| compound | symmetry | case | functional | remark | result |
|---|---|---|---|---|---|
| amorphous SiO2 with 4.1 OH/nm² | - | reaction O-[C4H12NSi]* + Hf(OiPr)4 → O-Hf(OiPr)3* + [C4H12NSi]OiPr (Hf(OiPr)4 = tetraisopropoxohafnium) at a full inhibitor layer of bis(dimethylamino)dimethylsilane (bound by SiMe2(NMe2)2 + H* → SiC4H12N* + C2H7N; 2.1 per nm²), surface cell area 1.45 nm², p = 10 Pa | transition-state theory on r2SCAN+rVV10 | not checked against measurements; an unconfirmed saddle; one patch of a glass that a learned potential made; the slab has a lower form; with estimated vibrations | log10 of the prefactor of the reaction from the adsorbed state in s⁻¹ (250 °C) 13.1; log10 of the rate constant of the reaction from the adsorbed state in s⁻¹ (250 °C) -3.8 |
| TeS + S⁺ + 2e⁻ channel in the electron ionization of gas-phase TeS2 | - | - | r2SCAN-D4//ωB97X-D3(BJ) | not checked against measurements | thermochemical threshold energy at 0 K 13.04 eV |
| InGaZnO4 (R3m) with Si on 11.1% of the Ga sites (1.4×10²¹ cm⁻³) | - | crystal with Ga and Zn in separate layers, periodic array of neutral dopants, at the undoped r2SCAN lattice, no spin-orbit coupling | r²SCAN | not checked against measurements | Fermi level above the conduction band edge 1.328 eV |
| gaseous Ge(OH)3 | - | name: trihydroxogermanium | ωB97M-V//ωB97X-D3(BJ) | not checked against measurements | vertical ionization energy 8.93 eV; adiabatic ionization energy 7.69 eV; vertical electron affinity 1.54 eV; adiabatic electron affinity 2.54 eV; anion vertical detachment energy 3.31 eV |
| diamond-cubic Ge | - | Se_Ge, spin magnetic moments of 1 and 0 μB in charge states +1 and 0, respectively | HISS | such values missed their lab check | relaxation energy (charge +1, from the geometry of charge 0) 0.02 eV; Huang Rhys factor (charge +1, from the geometry of charge 0) 0.68; effective phonon energy (charge +1, along the +1/0 configuration coordinate) 22 meV; relaxation energy (charge 0, from the geometry of charge +1) 0.01 eV; Huang Rhys factor (charge 0, from the geometry of charge +1) 0.66; effective phonon energy (charge 0, along the +1/0 configuration coordinate) 21 meV |
| low-density amorphous InGaZnO4 (5.24 g/cm³) | - | O atom (bonded to 3 In and 1 Zn; 3.32 Å from the defect) at an O vacancy holding one H (charge +1; as H on metal; the missing O was bonded to 1 In, 1 Ga and 1 Zn; nearest metals Ga at 1.6 Å, Zn at 2.1 Å, In at 2.5 Å, Zn at 3.0 Å and In at 3.6 Å) | LAK on r2SCAN geometries | such values missed their lab check; a learned potential made the glass | quadrupole coupling C_Q of ¹⁷O 3.40 MHz |
| bare (110)-oriented molybdenum surface | - | Cl atom (in Cl3Ti; bonded to Ti, and to Mo of the surface) of the adsorbed product of the step TiCl4 → TiCl3* + Cl*, adsorption density 0.89 nm⁻² | PBEsol ΔSCF on r2SCAN+rVV10 geometries | not checked against measurements; the product may have lower forms | core-level Cl 2p3/2 binding-energy shift (relative to Cl bonded to Ti in gaseous TiCl4, after adding the adsorbate-free surface's work function) -2.21 eV |
| free-standing defect-free graphene with one Pt adatom, at 2% biaxial tensile strain | - | - | r2SCAN+rVV10 | this method missed its lab check | binding energy (at its deepest site, against the free atom, positive if bound) 1.89 eV; energy relative to the free atom (at the transition state for passing through) 6.87 eV; energy relative to bulk Pt (at its deepest site) 4.22 eV; energy relative to bulk Pt (at the transition state for passing through) 12.98 eV |
| R3m InGaZnO4 with Ti substituted for 6.25% of the Ga atoms (7.7×10²⁰ cm⁻³) | - | layered Ga/Zn ordering, periodically repeated neutral impurities, r2SCAN lattice of the pure host crystal, spin-orbit coupling not included | r²SCAN | the same calculation in HSE06 missed its lab check | calculated change in the band gap on doping (between the host-like band edges) 0.073 eV |
| free-standing ZrO2 slab (parent phase: tetragonal P42/nmc, orientation: (001), cation layers: 6) | - | Miller indices referred to a 3.6 × 3.6 × 5.2 Å cell, under +3% biaxial strain, clean surfaces, symmetry-constrained | one-shot HSE06 on r2SCAN+rVV10 orbitals and geometries | not checked against measurements; keeps its phase only while its symmetry is held; the k-mesh can miss a band edge | electron affinity (from the bulk band edge, mean of both faces) 3.23 eV |
| free-standing ZrO2 slab (parent phase: tetragonal P42/nmc, orientation: (101), cation layers: 6) | - | Miller indices based on a 3.6 × 3.6 × 5.2 Å unit cell, unpassivated, 1 Sr_Zr + 1 V_O per 45 Å² cell, Sr in the surface cation layer | one-shot HSE06 on r2SCAN+rVV10 orbitals and geometries | not checked against measurements | solution energy (taking up rock-salt SrO and giving off monoclinic ZrO2) -1.907 eV per Sr |
| gas-phase cleavage of the parent ion AlFCl2⁺ into the fragment ion AlFCl⁺ and atomic Cl | - | - | ωB97M-V//ωB97X-D3(BJ) | not checked against measurements | dissociation energy at 0 K 1.49 eV |
| Cl-for-O substitution in amorphous In-Zn oxide with 1 In to every 2 Zn | - | mean across sites | HISS | a learned potential made the glass; not checked against measurements; some of its traps are shallow in r2SCAN, and may ionise in a larger cell | transition level below conduction band (+1/-1) -0.63 eV |
| substitutional Mn on the Al site at the Σ3 (112)[1-10] symmetric tilt grain boundary of CsCl-type RhAl | - | substitutional at the most compressed Al site, one solute per 0.87 nm² | r²SCAN | not checked against measurements | segregation energy from a substitutional site in bulk RhAl (negative if bound) 0.10 eV |
| wurtzite-phase AlN in which 12.5% of the cations are replaced by magnesium and 12.5% by zirconium, with every second basal cation layer left undoped | - | no applied stress or strain, modeled with an Al36Mg6Zr6N48 cell | r²SCAN | not checked against measurements | lattice constant a 3.203 Å; lattice constant c 5.074 Å |
| N on the O sublattice at the 180° domain boundary on (100) in polar orthorhombic Hf0.5Zr0.5O2 (Pca2_1, No. 29) | - | same sign of tetragonal distortion in both domains, no polar-layer offset, cations layered along [001], defect of charge -1 at fractional coordinates (0.25, 0.75, 0.25) of the paraelectric parent, 3-coordinated oxygen site, wall area 51 Å² per defect, oxygen stays within its cation tetrahedron as the wall moves | r2SCAN on r2SCAN+rVV10 geometries | not checked against measurements; the fixed cell favours places midway through a step; depends on the cell's width; uncorrected for its images' field, which can attract the wall | barrier for the wall to step through the defect (easier direction) 0.226 eV; barrier for the wall to step through the defect (harder direction) 0.333 eV; highest overall climb for the wall to pass the defect (easier direction) 0.365 eV; highest overall climb for the wall to pass the defect (harder direction) 0.402 eV |
| single N-for-O substitution in an amorphous oxide with cation composition In:Ga:Zn = 5:1:3 | - | O site with d(O–Ga) = 1.88 Å and d(O–In) = 2.16, 2.18, 2.23 Å in the defect-free cell, ε_F at CBM, μ = ½E(N2) and ½E(O2) | r²SCAN | a learned potential made the glass; not checked against measurements, and a related check on crystals missed; one site in one model | formation energy (charge +1) 5.51 eV; formation energy (charge -1) 4.86 eV |
| Cu | Fm-3m, no. 225 | Rh substituting for Cu at the (111) coherent twin boundary | r²SCAN | not checked against measurements | segregation energy (on the site nearest the fault plane, negative if bound) 0.012 eV; segregation energy (on the lowest site near the fault, negative if bound) -0.007 eV |
| splitting of chemisorbed SiCl3F into adsorbed SiCl2F and a chlorine adatom on Si-terminated WSi2(112) with the tetragonal structure | - | - | optB88-vdW//rev-vdW-DF2 | the same calculation in rev-vdW-DF2 missed its lab check; DFT didn't follow the whole path; the saddle is mainly another motion than the bond's breaking | activation barrier from the adsorbed reactant 0.33 eV; energy of the transition state relative to the gas-phase reactant -0.17 eV |
| diamond cubic Si | - | Bi_Si-Zn_Si associate, spin magnetic moments of 1 and 0 μB in charge states 0 and -1, respectively | DD-r2SCAN | such barriers missed their lab check, and real ones can be far lower | Marcus capture barrier (electron capture at charge 0) 1.79 eV; Marcus capture barrier (hole capture at charge -1) 0.12 eV |
| gas-phase dissociative electron attachment e⁻ + ZnCl(dmp) → ZnCl + dmp⁻ | - | dmp: 3-dimethylaminopropyl | r2SCAN-D4//ωB97X-D3(BJ) | not checked against measurements | thermochemical threshold energy at 0 K 3.51 eV |
| GaN (P63mc) with Sn on 6.25% of the Ga sites (2.7×10²¹ cm⁻³) | - | periodic array of neutral dopants, at the undoped r2SCAN lattice | r²SCAN | the same calculation in HSE06 missed its lab check | change from spin-orbit coupling in the optical effective mass (undoped host with as many electrons in rigid bands) 0.0 % |
| surface reaction SiCl2OC(CH3)(CHC(CH3)(O))(ads) → SiClOC(CH3)(CHC(CH3)(O))(ads) + Cl(ads) on MnP-type RhSi(011) with Si termination (lattice parameters b < a < c) | - | - | r2SCAN+rVV10//rev-vdW-DF2 | the same calculation in rev-vdW-DF2 missed its lab check | activation barrier from the adsorbed reactant 0.28 eV |
| the aqueous reaction NH2OH + Si(OH)(NH2)2(NHSiH3) → Si(OH)(NH2)2(ONH2) + SiH3(NH2) | - | undissociated molecules at 1 mol/L in pure water, no explicit solvent | ωB97M-V/SMD//B3LYP-D4 | checked against only a few measurements | Gibbs energy of reaction at 25 °C -26.4 kJ/mol; electronic energy of reaction -21.6 kJ/mol |